Computed values

Calculations on a (001) slab of ReCuAgCl6 (P2_1, #4) (slab: large) with the study of adsorption in HSE06+D4 (starting from r2SCAN+rVV10's structures) yield a CO adsorption energy (HSE06+D4) of -0.53 eV.